Computed values

According to PBEsol+DMFT, CoCu5Al4 (C2/m) has a largest lasting moment of a d shell in the paramagnet of 0.726 μB and a largest instantaneous moment of a d shell of 1.521 μB.

At the PBEsol+DMFT level, the (110) surface of NiBiO4 (I41md) (9.5 Å film) shows a largest lasting moment of a d shell in the paramagnet of 0.925 μB and a largest instantaneous moment of a d shell of 1.395 μB.

At the PBEsol+DMFT level, a Co-for-Cu substitution (site 2 of 2) in Y2Cu2Te (#187) (1 out of 12) shows a largest lasting moment of a d shell in the paramagnet of 0.204 μB and a largest instantaneous moment of a d shell of 1.451 μB.

According to PBEsol+DMFT, neutral antisite Mn on the Cu sublattice (next to 8 Al and 6 Cu) in MnCu3Al4 (#123) (32-atom simulation cell) has a largest lasting moment of a d shell in the paramagnet of 2.632 μB and a largest instantaneous moment of a d shell of 2.991 μB.

According to PBEsol+DMFT, BaRuV2O8 (#164) has a largest lasting moment of a d shell in the paramagnet of 1.610 μB and a largest instantaneous moment of a d shell of 2.015 μB.

At the PBEsol+DMFT level, MnFe3Co (010) (#44) (t_film = 7.0 Å) shows a largest lasting moment of a d shell in the paramagnet of 3.227 μB and a largest instantaneous moment of a d shell of 3.464 μB.

At the PBEsol+DMFT level, Co2Ni (100) (#139) (t_film = 3.7 Å) shows a largest lasting moment of a d shell in the paramagnet of 1.404 μB, a largest instantaneous moment of a d shell of 1.807 μB and a mass enhancement of the quasiparticles of 3.702.

At the PBEsol+DMFT level, the neutral Rb self-interstitial in Rb2MnI6 (#225) (36-atom simulation cell) shows a largest lasting moment of a d shell in the paramagnet of 3.952 μB and a largest instantaneous moment of a d shell of 4.094 μB.